Formula & Case & Theory & Remark & Result \\
\hline
bixbyite Dy2O3 & B-on-Dy substitution, occupying the 8a position with 6 neighbouring O at an average of 2.28 Å, element-referenced chemical potentials 0 eV (B) and 0 eV (Dy) & r2SCAN with HSE06 band edges & the guest's 4f shell is frozen; not checked against measurements & E_form at the VBM (q = +3) 2.95 eV; E_form at the VBM (q = 0) 5.34 eV; E_form at the VBM (q = -1) 10.42 eV; E_form at the VBM (q = -2) 16.07 eV; formation energy with the Fermi level at midgap 5.34 eV \\
free-standing Hf0.5Zr0.5O2 slab (parent phase: tetragonal P42/nmc, orientation: (112), cation layers: 8) & indexed with a = 3.6 Å, b = 3.6 Å, c = 5.2 Å, alternating Hf/Zr layers, coverage of 3 HCl per 37 Å² surface cell on each side & one-shot HSE06 on r2SCAN+rVV10 orbitals and geometries & not checked against measurements; it may have no barrier to the lower form; only metastable & E_surf (mean of both faces, relative to the crystal and free HCl at 0 K) -0.12 J m-2; ΔE vs. bulk m-phase (P21/c) and free HCl at 0 K 90.9 meV per cation \\